Computed values

When substitutional Pt on the Cu site in tetragonal SrCuO2 (1 out of 8) is calculated with r2SCAN meta-GGA, the a-axis length is 3.927 Å, the c-axis length is 3.450 Å, the mean distance between the dopant and its 4 nearest neighbours is 2.030 Å and the atomic volume change ΔΩ/Ω_0 is 1.101 %.

When Nb substituting for Cr in Cr3Si (Pm-3n) (1 in 24) is calculated with r2SCAN meta-GGA, the average DOS within approximately ±0.4 eV of the Fermi level is 0.637 states/eV per atom.

We ran GGA-PBEsol on tetragonal BaGa2Ge2(100) (I4/mmm, tetragonal) (4.5 Å slab) and found that its electron work function is 3.55 eV.

When the (100) surface of LaPd2GaGe (P4/nmm) (8.6 Å film) is calculated with GGA-PBEsol, the surface energy σ is 1.27 J/m2.

When the (100) surface of Cu2FeSnS4 (I-42m) (8.1 Å film) is calculated with HSE06 hybrid DFT (remark: not the ground state), the maximum local spin moment is 3.608 Bohr magnetons.

When a neutral As vacancy (5-fold site) in La2Pd4As3Te (P-4m2) (30-atom cell, from the pure elements) is calculated with PET-OMat-S (machine-learned potential), the E_form is 2.00 eV.

When tetragonal LaRuGe3(100) (I4mm, tetragonal) (6.6 Å slab) is calculated with HSE06 hybrid DFT, the electron work function is 4.02 eV.

When orthorhombic V3RhPt4 (Amm2, orthorhombic) is calculated with r2SCAN meta-GGA, the average DOS within approximately ±0.4 eV of the Fermi level is 0.956 states/eV per atom and the formation energy referenced to the Amm2 phases of V3Rh5 and V3Pt5 is -38.26 meV/atom.

When substitutional Ga on the Si site (next to 1 Hf, 5 Si, 1 Ta and 3 V) in monoclinic HfTaVSi6 (P2, monoclinic) (1 out of 24) is calculated with HSE06 hybrid DFT, the average DOS within approximately ±0.4 eV of the Fermi level is 0.222 states/eV per atom.

When the (110) surface of ScZr4Co5 (P4/mmm) (8.9 Å film) is calculated with HSE06 hybrid DFT (remark: doubtful: it includes the strain energy of another functional's geometry), the surface energy σ is 2.11 J/m2.

We ran HSE06 hybrid DFT on tetragonal TiNiAl2(110) (P4/mmm, tetragonal) (4.0 Å slab) and found that its electron work function is 4.34 eV.

We ran optB88-vdW on substitutional Cd on the Ti site (next to 9 Pd and 5 Ti) in tetragonal Ti3Pd5 (P4/mmm, tetragonal) (16.7% Cd substitution) and found that its average DOS within approximately ±0.4 eV of the Fermi level is 0.720 states/eV per atom.

When substitutional Pd on the Zn site in orthorhombic zinc metagermanate (ZnGeO3) (Pnma, orthorhombic) (1 out of 8) is calculated with GGA-PBEsol, the cell spin magnetic moment is 2 Bohr magnetons and the maximum local spin moment is 1.203 Bohr magnetons.

We ran GGA-PBEsol on the neutral Ni vacancy (site 2 of 5) in tetragonal TaNi14Ga (P4/mmm, tetragonal) (vs. pure elements, 32 atoms/cell) and found that its E_form is 1.34 eV.

When monoclinic TlIn5S6 (P21/m, monoclinic) is calculated with HSE06 hybrid DFT, the computed width of the largest electronic gap close to E_F is 1.830 eV and the computed occupied-unoccupied gap is 1.830 eV.

We ran HSE06 hybrid DFT on the neutral O vacancy (3-fold site) in monoclinic NaBiZr2O6 (C2/m, monoclinic) (vs. pure elements, 30 atoms/cell) and found that its E_form is 4.27 eV.

We ran HSE06 hybrid DFT on TiPd6In (P4/mmm) and found that its average DOS within approximately ±0.4 eV of the Fermi level is 0.253 states/eV per atom.

When monoclinic Co2PtNi3Al6(100) (P2/m, monoclinic) (18.3 Å slab) is calculated with r²SCAN+rVV10, the electron work function is 4.81 eV.

When the neutral In vacancy (site 1 of 2) in tetragonal YSc2In3N6 (P4/mmm, tetragonal) (48-site supercell) is calculated with HSE06 hybrid DFT (remark: doubtful: the moment doesn't fit the electron count, so bands are partly filled on this k-mesh), the computed width of the largest electronic gap close to E_F is 0.890 eV, the computed occupied-unoccupied gap is 0.000 eV, the cell spin magnetic moment is 1.5 Bohr magnetons and the maximum local spin moment is 0.144 Bohr magnetons.

We ran BEEF-vdW on substitutional Ti on the Ta site in hexagonal Ta2V3Rh (P63/mmc, hexagonal) (1 out of 12) (remark: doubtful: it includes the strain energy of another functional's geometry) and found that its substitution energy is 0.07 eV.

When substitutional P on the O site (4-fold site) in trigonal RbCrS2O8 (P-3, trigonal) (1 out of 24) is calculated with WC (remark: doubtful: the run may have ended in a false, metastable or unconverged electronic or spin state), the cell spin magnetic moment is 10 Bohr magnetons.

We ran TASK on tetragonal GaAl2AsSb2(100) (I-4m2, tetragonal) (4.2 Å slab) and found that its electron affinity χ is 3.12 eV.

When substitutional Pb on the Ta site in tetragonal TiTaV2Ge2 (P4mm, tetragonal) (1 out of 4) is calculated with r2SCAN meta-GGA, the average DOS within approximately ±0.4 eV of the Fermi level is 0.594 states/eV per atom.

When hexagonal VIr3 (P63/mmc, hexagonal) is calculated with r2SCAN meta-GGA, the heat of formation is -0.55 eV per atom.